| formula | system | theory | remark | computed E_g of the slab (surface states included) with Sb in layer 2 [eV] | highest occupied level of the slab with Sb in the second atomic layer, relative to vacuum [eV] | lowest unoccupied level of the slab with Sb in the second atomic layer, relative to vacuum [eV] |
|---|---|---|---|---|---|---|
| H-covered Si(001)-2×1 | neutral Sb atom on Si's site, 2.36 nm² cell | HSE06-D3(BJ)//r²SCAN+rVV10 | its electronic state is in doubt; its k-points omit Γ, so the gap may be too wide | 0.20 | -3.60 | -3.40 |